Simulation summary

compound; system; method; remark; result
pristine (110) facet of Ta; ordered monolayer of the thiol C18H38S (R-SH → RS* + ½ H2, R = octadecyl), 4.35 × 10¹⁴ molecules/cm², 1 per cell; BEEF-vdW on rev-vdW-DF2 geometries; "this kind of calculation missed its lab check; such changes were mostly too negative"; work function difference (coated minus uncoated) -2.35 eV
bare GaN(10-10); ordered monolayer of the phosphonic acid C11H26NO3P (R-PO(OH)2 → RPO3H* + H*, R = 11-aminoundecyl, H* on a surface anion), 2.43 molecules per nm², 2 per cell; r2SCAN+rVV10 on rev-vdW-DF2 geometries; "this kind of calculation missed its lab check; such changes were mostly too negative; protons moved, so the layer isn't quite the equation's product"; surface-dipole contribution to the work function change on coating (vacuum-level step, no band bending) 0.63 eV
pristine (0001) surface of hexagonal La₂O₃; ordered monolayer of the thiol C4H10S (R-SH → RS* + H*, R = butyl, H* on a surface anion), 4.99 × 10¹⁴ molecules/cm², 2 per cell; optB88-vdW on rev-vdW-DF2 geometries; "this kind of calculation missed its lab check; such changes were mostly too negative; includes a rearrangement of the surface"; surface-dipole contribution to the work function change on coating (vacuum-level step, no band bending) -0.04 eV
clean RuAl(110) surface; ordered monolayer of the carboxylic acid C7HF5O2 (R-COOH → RCOO* + ½ H2, R = pentafluorophenyl), 2.66 × 10¹⁴ molecules/cm², 1 per cell; optB88-vdW on rev-vdW-DF2 geometries; "this kind of calculation missed its lab check; r2SCAN+rVV10's magnetism here may be an artefact; such changes were mostly too negative; noisy by about 0.05 eV"; work function difference (coated minus uncoated) 0.32 eV
pristine (111) facet of Ir; ordered monolayer of the amine C8H19N (R-NH2 → RNH2*, R = octyl), 3.93 × 10¹⁴ molecules/cm², 1 per cell; BEEF-vdW on rev-vdW-DF2 geometries; "this kind of calculation missed its lab check; such changes were mostly too negative"; work function difference (coated minus uncoated) -3.05 eV